DFT results

| Crystal | Case | Functional | Remark | Segregation energy from the fifth atomic layer to the top atomic layer (a covered site) (negative if favourable) [eV] | Segregation energy from the fifth atomic layer to the top atomic layer (a threefold site) (negative if favourable) [eV] | Fifth-to-third atomic layer segregation energy ΔE_seg (negative when energetically favored) [eV] |
|---|---|---|---|---|---|---|
| H-terminated GaN(0001) | neutral Si atom on Ga's site, H coverage of 3/4 monolayer, surface supercell of 1.05 nm² | rev-vdW-DF2//r2SCAN+rVV10 | r2SCAN+rVV10 missed its lab check; the polar slab has an unscreened field; the reference has a trapped carrier, so it depends on that one's depth | -0.43 | -0.03 | -0.45 |